Calculated properties

When LaN2Re [P4/mmm] is calculated with r2SCAN+rVV10, the volume is 14 Å³/atom.